{"compound": "GeIn4La3", "space_group": "I4/mcm, no. 140", "system": "neutral In on the La site (10-fold site), simulation box of 32 atoms", "method": "r2SCAN", "density of states within about 0.4 eV of the Fermi energy [states/eV per atom]": 0.581}
{"compound": "Ge2SeTe", "space_group": "Pmc21, no. 26", "system": "ultrathin sheet, 1 monolayer", "method": "MS1", "electron affinity χ [eV]": 3.37}
{"compound": "Cu3O4Sn", "space_group": "I4mm, no. 107", "method": "rev-vdW-DF2", "remark": "doubtful: the cell and its end members may not have kept one structure", "enthalpy of mixing ΔH_mix from the P4/nmm end members SnO and CuO [meV per atom]": 43.80}
{"compound": "Ti2V2Cu", "space_group": "Fmmm", "method": "HSE06", "density of states within about 0.4 eV of the Fermi energy [states/eV per atom]": 0.837}
{"compound": "CrN2W", "space_group": "Cm, no. 8", "system": "In dopant on a Cr site, 1 of 8 replaced", "method": "PBEsol", "a-axis lattice constant [Å]": 4.965, "b-axis length [Å]": 2.881, "lattice parameter c [Å]": 5.597, "mean distance between the dopant and its 6 nearest neighbours [Å]": 2.201, "change in cell volume per atom [%]": 3.301}
{"compound": "Bi3K4S4SbSe4", "space_group": "Cm, no. 8", "method": "PBEsol", "volumetric mass density [g/cc]": 5.012, "average nearest-neighbor distance [Å]": 2.891, "a-axis lattice constant [Å]": 14.41, "b-axis length [Å]": 8.286, "lattice parameter c [Å]": 8.895, "lattice parameter β (conventional cell) [deg]": 122.7}
{"compound": "CN3Nb8", "space_group": "P-3m1, no. 164", "system": "P dopant on a N site (site 2 of 2), 1 of 12 replaced", "method": "HSE06", "density of states within about 0.4 eV of the Fermi energy [states/eV per atom]": 0.349}
{"compound": "Au3In2Sn", "system": "(010) slab, ≈8-Å-thick layer, indices in the ordered crystal's lattice basis", "method": "HSE06", "remark": "doubtful", "density of states within about 0.2 eV of the Fermi energy [states/eV per atom]": 0.319}
{"compound": "vanadium digermanide (VGe2)", "space_group": "P6222, no. 180", "system": "(11-20) facet, 8.7 Å thin film", "method": "r2SCAN", "surface energy [J/m²]": 1.30}
{"compound": "C2GeSi8Sn5", "space_group": "I-42m, no. 121", "method": "PET-MAD-S 1.6 (machine-learned potential)", "highest zone-center phonon frequency of the computed cell [1/cm]": 462.6}
{"compound": "Mo5Nb6Rh", "space_group": "Immm, no. 71", "system": "(001) facet, 6.8 Å thin film", "method": "HSE06", "remark": "doubtful: it includes the strain energy of another functional's geometry", "surface energy [J/m²]": 3.25}
{"compound": "Co7Ge6Hf4", "space_group": "Im-3m, no. 229", "system": "Zr dopant on a Hf site, 1 of 8 replaced", "method": "r2SCAN", "a-axis lattice constant [Å]": 7.785, "mean distance between the dopant and its 12 nearest neighbours [Å]": 2.787, "change in cell volume per atom [%]": 0.225}